DFT results

Within HSE12s, orthorhombic ordered Zr0.5Ti0.5CoSi [Imma] is found to have a volume of 13.8 Å³ per atom.